First-principles data

r2SCAN+rVV10 run on AlCsTe2 [#15] finished: calculated energy gap = 2.38 eV
r2SCAN meta-GGA run on AsNaRh [#14] finished: calculated energy gap = 0.00 eV
HSE06 hybrid DFT run on KTaF6 [Fm-3m] finished: calculated energy gap = 8.84 eV
r2SCAN meta-GGA run on F2Mg3O4Si [#62] finished: calculated energy gap = 6.12 eV
GGA-PBEsol run on P2Ru2Sr [#139] finished: calculated energy gap = 0.00 eV
r2SCAN meta-GGA run on AgAt4Cs2Fr [#8] finished: calculated energy gap = 2.67 eV
HSE06 hybrid DFT run on AlB3O6 [#14] finished: calculated energy gap = 7.09 eV
GGA-PBEsol run on LiCaRhSn [F-43m] finished: calculated energy gap = 0.00 eV